YCo3 (R-3m), (10-11) surface by r2SCAN meta-GGA -> surface energy 1.60 J/m2
RbH2I3O9 (100) (P1, No. 1), different surface termination by r2SCAN+rVV10 (remark: may be polar) -> surface energy 0.45 J/m2
CaIn2Sb2 (10-14) (P6_3/mmc, No. 194) by r2SCAN+rVV10 -> surface energy 0.69 J/m2
Cd2ZnSe3 (100) (Imm2, No. 44) by r2SCAN+rVV10 -> surface energy 0.48 J/m2
Ba3AlAs3 (001) (Cmce, No. 64) by r2SCAN+rVV10 -> surface energy 0.46 J/m2
calcium metaborate-I (001) by r2SCAN meta-GGA -> surface energy 0.44 J/m2
Na7Cd2 (10-11) (P-3m1, No. 164) by r2SCAN+rVV10 -> surface energy 0.34 J/m2
SrPd3Bi2 (20-1) (C2/m, No. 12) by r2SCAN+rVV10 -> surface energy 0.84 J/m2
AgAl5S8 (311) (F-43m, No. 216) by r2SCAN+rVV10 -> surface energy 0.67 J/m2
Ag2HgGeTe4 (I-42m), (001) surface by r2SCAN+rVV10 -> surface energy 0.33 J/m2
In2SnSe (I-42d), (001) surface by r2SCAN+rVV10 -> surface energy 0.59 J/m2
CaFe2O4-type BaLa2O4 (001) by r2SCAN+rVV10 -> surface energy 0.83 J/m2
Ti3IrO (010) (Cmcm, No. 63) by r2SCAN meta-GGA -> surface energy 2.00 J/m2
ordered Ba0.875Sr0.125TiO3 (211) (I4mm, No. 107) by r2SCAN meta-GGA -> surface energy 1.09 J/m2
La2NiP2 (P63/mmc), (10-12) surface, no spin by GGA-PBEsol -> surface energy 1.14 J/m2
Sr2Ir2In (110) (C2/c, No. 15) by r2SCAN meta-GGA -> surface energy 1.04 J/m2
zinc-blende ZnPo (211) by r2SCAN+rVV10 -> surface energy 0.49 J/m2
WMoB (101) (Fmmm, No. 69) by GGA-PBEsol -> surface energy 3.60 J/m2
ordered Ta0.5Nb0.5ON (100) (P2_1, No. 4) by r2SCAN meta-GGA -> surface energy 1.43 J/m2
Cs2Te2 (Pbam), (110) surface by r2SCAN meta-GGA -> surface energy 0.19 J/m2
La4BiTe7 (100) (P-42m, No. 111) by r2SCAN+rVV10 -> surface energy 0.65 J/m2
C14 MgIr2 (20-23) by GGA-PBEsol -> surface energy 2.11 J/m2
silver sulphide (Ag2S) (Cmcm, No. 63), (130)-oriented surface by r2SCAN+rVV10 -> surface energy 0.65 J/m2
CaCdGe (21-31) (P-62m, No. 189) by r2SCAN meta-GGA -> surface energy 0.93 J/m2
Cu2ZnGeTe2S2 (10-1) (P1, No. 1) by r2SCAN+rVV10 -> surface energy 0.55 J/m2
TiV3Ga2C2 (10-11) (P3m1, No. 156) by r2SCAN meta-GGA -> surface energy 2.28 J/m2
Ti2Cu3 (101) (P4/nmm, No. 129) by r2SCAN+rVV10 -> surface energy 2.60 J/m2
cesium tellurate (Cs2TeO4) (Pnma, No. 62), (111)-oriented surface by r2SCAN+rVV10 -> surface energy 0.34 J/m2
manganese aluminate spinel (100) (Fd-3m, No. 227) by r2SCAN+U (remark: may be polar) -> surface energy 1.95 J/m2
HfRh3B (Pm-3m), (111) surface by r2SCAN meta-GGA -> surface energy 2.24 J/m2
SmPdZn (11-20) (P-62m, No. 189) by r2SCAN meta-GGA -> surface energy 1.19 J/m2
double perovskite Sr2YIrO6 (111) (P2_1/c, No. 14) by r2SCAN meta-GGA (remark: perhaps lowered by a distortion) -> surface energy 1.33 J/m2